* N4 Pa1 Pu2 Zr1 (#10): r2SCAN E<sub>form</sub> -1.78 eV per atom
* Ce1 Cr2 Cs1 O8 (#12): r2SCAN+U Cr quadrupolar coupling magnitude 4.99 MHz, highest NQR transition frequency for Cr 2.63 MHz